First-principles data

## MoReS$_{3}$Te (#6), neutral Li interstitial defect, 24-atom cell
HISS results
density of states within about 0.4 eV of the Fermi level: 0.283 states/eV per atom